Calculated properties

With r2SCAN+rVV10, we obtain for a 5-atom Ru cluster on monolayer WSe2 (lowest heaped or upright form) a closest Ru···Ru contact within the cluster of 2.27 angstrom, a nearest-neighbour distance to surface Se of 2.33 angstrom, a net Bader charge of the cluster of 0.37 e, a net spin magnetisation of the cluster by Hirshfeld partitioning of 1.9 μ_B and an E_adh, frozen free-cluster reference (positive = bound) of 4.21 eV.
With DFT (r2SCAN), we obtain for C-site Si near the boundary between SiO2 and polar-face 4H-SiC (3.8 Å into the 4H-SiC from interface 1, the Si face, (0001), of 4H-SiC against SiO2, at a site bonded to 4 Si, Fermi level at the VBM of 4H-SiC, against Si and graphite) (remark: one site in one model; not checked against measurements) a ΔEf, charge state +1 of 3.61 eV and a ΔEf, charge state 0 of 3.64 eV.
With hybrid DFT (HSE06), we obtain for InSe (monolayer, freestanding) with O2 in place of one selenium atom an equilibrium charge state at midgap of 0.00 e and an only stable charge state of 0.00 e.
Calculations on an In atom (neighbours O at 2.12, 2.15, 2.24 and 2.44 Å; nearest metal Ga at 2.96 Å; 2.63 Å from the defect) with the most spin in its sphere at an O vacancy holding one H (charge 0; as H on metal; the missing O was bonded to 1 Ga and 2 Zn; nearest metals Ga at 1.7 Å, Zn at 2.1 Å, In at 2.6 Å, Zn at 3.0 Å and Zn at 3.4 Å) in InGaZnO4 (amorphous) with HSE06 on r2SCAN geometries (remark: not checked against measurements; a learned potential made the glass; this method's Ga and In couplings were 30 to 70% too small in two measured radicals; the isotropic part lacks core polarization; this form is never the stable one in HSE06) yield a ¹¹⁵In Fermi contact hyperfine coupling of 7978 MHz, a principal value of A(¹¹⁵In) with the smallest magnitude of 7899 MHz, a principal ¹¹⁵In hyperfine coupling constant of intermediate magnitude of 7907 MHz and an A_max(¹¹⁵In) (hyperfine principal value of largest magnitude) of 8128 MHz.
Calculations on dissociative ionization of gas-phase CH2Cl2 by electron impact to give CH2Cl⁺ + Cl + 2e⁻ with PBE0-D3(BJ)//ωB97X-D3(BJ) yield a thermochemical reaction threshold ΔE(0 K) of 12.15 eV.
Calculations on the gas-phase dissociative electron attachment e⁻ + AsCl2(OEt) → AsCl(OEt)⁻ + Cl with ωB97M-V//ωB97X-D3(BJ) (remark: not checked against measurements) yield a thermochemical reaction threshold ΔE(0 K) of 2.04 eV.
Calculations on an O atom (bonded to 3 Ga at 1.86 to 1.88 Å) in amorphous Ga-Zn oxide (Ga:Zn = 5:1) (defect-free, quenched sample 1) with HSE06 on r2SCAN geometries (remark: such values missed their lab check; a learned potential made the glass) yield a ¹⁷O quadrupolar coupling constant C_Q of 5.74 MHz.
Calculations on Mo(HF)(NH)F3_ads → Mo(NH)F3_ads + HF_ads on Mo2N(001) (β phase, Mo/N surface termination) with rev-vdW-DF2 yield a length of the breaking Mo-F bond in the transition state of 3.25 angstrom, a ν‡ (magnitude of the imaginary frequency, fixed slab) of 33 cm-1, a Bader charge on the adsorbate in the transition state (net) of -1.38 e and a zero-point energy correction to the forward activation energy of 0.00 eV.
Calculations on a two-atom system of uncharged P and As in free space (collision: head-on, energy: CM frame, electronic state: lowest found) with scalar-relativistic ωB97M-V (remark: not checked against measurements) yield a classical turning point at 1 eV of 1.569 angstrom, a classical turning point at 3 eV of 1.520 angstrom, a classical turning point at 10 eV of 1.402 angstrom, a classical turning point at 30 eV of 1.219 angstrom, a classical turning point at 100 eV of 0.949 angstrom and a classical turning point at 300 eV of 0.712 angstrom.
Calculations on a B atom (in C2H6B; bonded to 2 C, and to Si of the surface) of reacted BMe3 (split into C2H6B (on Si) and CH3 (on Si)) on clean Si(100)-p(2×2) with buckled dimers (adsorbed at a surface density of 0.85 × 10¹⁴ per cm²) with HSE06 ΔSCF on r2SCAN+rVV10 geometries (remark: its lab check passed, but had no case like this; other products may be lower; less sure, as electrons probably drifted into a level that the hole pulls down) yield a B 1s core-level binding energy (CLBE, from the surface's pre-adsorption vacuum level, aligned to one measured peak) of 194.34 eV.
With scalar-relativistic r2SCAN, we obtain for a two-atom system of uncharged Xe and Au in free space (lowest electronic state found, positive when Au carries the partial positive charge) an electric dipole moment μ(r = 0.4 Å) of -2.93 D, an electric dipole moment μ(r = 0.45 Å) of -3.59 D, an electric dipole moment μ(r = 0.5 Å) of -0.90 D, an electric dipole moment μ(r = 0.6 Å) of -2.71 D, an electric dipole moment μ(r = 0.7 Å) of -2.10 D and an electric dipole moment μ(r = 0.8 Å) of -0.10 D.
With r2SCAN + Landauer transport, we obtain for the asymmetrical 68° grain boundary (-2 1 1 3)/(-2 1 1 -8) of hcp Ru (remark: this method missed its lab check) a RA product of 0.680 fΩ m², a mean electron reflection probability for incidence from the (-2 1 1 3) grain of 54.5 %, a mean electron reflection probability for incidence from the (-2 1 1 -8) grain of 54.0 % and a Landauer conductance per unit cross-sectional area of 0.7971 ×10¹⁵ S/m².
With optB88-vdW//rev-vdW-DF2, we obtain for H2* + F* → HF* + H* on Mo(110) predosed to 10.7 F per nm² (in-plane cell area 1.12 nm²) (remark: the same calculation in rev-vdW-DF2 missed its lab check on clean surfaces' barriers; an adsorbed state may be short-lived; the layer rearranges into a higher form than its reference, and a lower one may exist; the layer has a lower arrangement that the search missed) an activation energy relative to the separately adsorbed reactants of 1.07 eV.
With DFT (PBEsol), we obtain for perovskite CaTiO3 ((110) film at +2% biaxial strain, space group Pna21, pseudocubic axes a ≤ b) (remark: not checked against measurements) an average polar shift of Ti in the a direction of 0.000 angstrom, an average b-axis polar displacement of titanium atoms of 0.000 angstrom and a site-averaged Ti polar displacement δc of 0.106 angstrom.
Calculations on gaseous AlMe2(nBu) (name: butyldimethylaluminium) with B2GP-PLYP-D3(BJ)//ωB97X-D3(BJ) yield a vertical ionization energy of 9.02 eV and an IP_ad of 8.11 eV.
With DFT (r2SCAN), we obtain for beryllium on the aluminum site in zinc-blende aluminium arsenide (charge -1, Td symmetry, atom: the defect's Be, with 4 As as neighbours) a highest single-atom vibrational wavenumber with all other atoms frozen of 435 cm-1, an Einstein-oscillator wavenumber ν̃_E for one atom vibrating along its second-stiffest axis in an otherwise rigid lattice of 434 cm-1 and a lowest vibrational wavenumber from the single-atom partial Hessian (all other atoms frozen) of 434 cm-1.
Calculations on the band of the antisymmetric deformation of SiH3 bonded to Ge (2 modes per cell) at the reacting site after the step SiH4(g) → SiH3* + H* (at two bonded surface atoms (bare Ge and bare Ge)) on otherwise H-terminated Ge(110) (in-plane cell area of 1.4 nm²) with r2SCAN+rVV10 (remark: not checked against measurements; this method's intensities are noisy on Si and Ge, and weak ones by twofold or more; the product may have lower forms) yield a per-cell infrared absorption intensity for light polarized normal to the surface of 3.2 km/mol.
Calculations on Al on Hf's site next to interstitial H in HfZrO4 in Pc (polar orthorhombic phase, Hf and Zr in alternate (001) planes, charge 0, atom: O with 1 Hf at 2.04 Å and 2 Zr at 2.05 to 2.16 Å, 1.8 Å from the defect) with PBEsol ΔSCF on r2SCAN geometries (remark: such values missed their lab check) yield a ΔEB(O 1s) relative to the same site in the perfect lattice of -0.38 eV and a ΔEB(O 1s) relative to the perfect-crystal O site average of -0.15 eV.
With rev-vdW-DF2 on r2SCAN+rVV10 geometries, we obtain for the reaction Al-O + H2O → Al-OH + H-O of one molecule with one Al-O bond in amorphous Al2O3 (lowest found in a search over such bonds) (remark: the same calculation in r2SCAN+rVV10 missed its lab check on reaction energies; a learned potential made the glass; the search is unsure in glasses with a metal; the attacked bond doesn't fully break; includes a lasting rearrangement of the glass) a product-state energy with the free molecule plus empty glass as the zero of energy (negative = more stable) of -0.57 eV.
Calculations on the reaction O-[C4H12NSi]* + MoCl5 → O-MoCl4* + [C4H12NSi]Cl* at a full inhibitor layer of bis(dimethylamino)dimethylsilane (bound by SiMe2(NMe2)2 + H* → SiC4H12N* + C2H7N; 2.0 per nm²), less one molecule per cell, on amorphous TiO2 surface bearing 4.1 OH groups per nm² (1.46 nm² surface unit cell, gas-phase pressure of 10 Pa) with transition-state theory on r2SCAN+rVV10 (remark: not checked against measurements; an unconfirmed saddle; one patch of a glass that a learned potential made; with estimated vibrations) yield a log10 A (s⁻¹), reaction from the adsorbed state, 400 °C of 13.2 and a log10 of the surface reaction rate constant relative to the adsorbed state, k in s⁻¹, T = 400 °C of 0.3.
Calculations on a surface O atom (bonded to Zr, and to Hf of the adsorbate; accepting an H bond from O; 0.3 Å above the adsorbate-free surface's top heavy atom) beside the adsorbed product of the step O-Hf(C5H5)(NMe2)2* + H2O → O-Hf(C5H5)(NMe2)(OH)* + HNMe2 (earlier: HfCp(NMe2)3 binds at O-H and loses NMe2 as HNMe2) on hydroxylated monoclinic ZrO2(-111), with 4.5 bridging OH per nm² (coverage 0.75 per nm²) with r2SCAN+rVV10 (remark: the product may have lower forms) yield a bonded O–Zr distance of 2.05 angstrom, a length of the O-Hf bond to the adsorbed species of 1.94 angstrom and a length of the hydrogen bond accepted from oxygen, measured between H and the acceptor of 2.01 angstrom.
Calculations on Cd single atom on divacancy-defective freestanding h-BN monolayer (adsorbed state, relaxed) with r2SCAN+rVV10 (remark: this method missed its lab check) yield a perpendicular distance from the mid-plane of the sheet of 0.46 angstrom.
Calculations on aniline adsorbed on a free sheet of graphene (0.77 intact molecules per nm²) with r2SCAN+rVV10 yield an adsorbate net charge from Bader analysis of 0.02 e and an adsorbate-induced work function change of 0.26 eV.
With RPBE//rev-vdW-DF2, we obtain for NH2* + O* → NH* + OH* on Si-terminated Mo3Si(110) (remark: a lower minimum lies just before the saddle) an activation energy relative to the separately adsorbed reactants of 0.66 eV.